Calculated properties

Ba2Cl2FH in P-4m2; PET-MAD-S 1.6 (machine-learned potential); average volume per atom: 23.4 A^3/atom